Calculated properties

## Ti3H4 (space group No. 227)
Meep, on r²SCAN results
wire-grid extinction ratio at 365 nm: 29.6 dB
wire-grid transmittance at 365 nm: 67 %

## Fe5GeB2 (space group I4/mcm)
Meep, on r²SCAN results
wire-grid extinction ratio at 365 nm: 26.6 dB
wire-grid transmittance at 365 nm: 65 %

## Ba6Ni5O15 (space group No. 155)
Meep, on r²SCAN with the gap of HSE06 results
wire-grid extinction ratio at 365 nm: 1.7 dB
wire-grid transmittance at 365 nm: 93 %

## La3Te2S (space group No. 164)
Meep, on r²SCAN+rVV10 results
wire-grid extinction ratio at 365 nm: 8.6 dB
wire-grid transmittance at 365 nm: 78 %

## LiNb2O5 (space group No. 63)
Meep, on r²SCAN results
wire-grid extinction ratio at 365 nm: 0.1 dB
wire-grid transmittance at 365 nm: 96 %

## BaAu10Pb (space group Pmmm)
Meep, on r²SCAN results
wire-grid extinction ratio at 365 nm: 21.1 dB
wire-grid transmittance at 365 nm: 64 %

## ZrFeIr (space group No. 74)
Meep, on r²SCAN results
wire-grid extinction ratio at 365 nm: 32.8 dB
wire-grid transmittance at 365 nm: 66 %

## ZrSe5 (space group No. 63)
Meep, on r²SCAN results
wire-grid extinction ratio at 365 nm: 12.9 dB
wire-grid transmittance at 365 nm: 71 %

## Bi2O2Te (space group No. 139), gap: own, wavelength: 365, period: 100, width: 30, height: 150
Meep, on r²SCAN results
wire-grid extinction ratio at 365 nm: 41.3 dB
wire-grid transmittance at 365 nm: 62 %

## Sc4NiRh (space group I422)
Meep, on r²SCAN results
wire-grid extinction ratio at 365 nm: 27.6 dB
wire-grid transmittance at 365 nm: 65 %

## Co3O4 (space group Fd-3m), gap: own, wavelength: 365, period: 100, width: 30, height: 150
Meep, on r²SCAN results
wire-grid extinction ratio at 365 nm: 16.4 dB
wire-grid transmittance at 365 nm: 68 %

## Sc2Os5B4 (space group No. 55), gap: HSE06, wavelength: 365, period: 100, width: 30, height: 200
Meep, on r²SCAN results
wire-grid extinction ratio at 365 nm: 65.7 dB
wire-grid transmittance at 365 nm: 48 %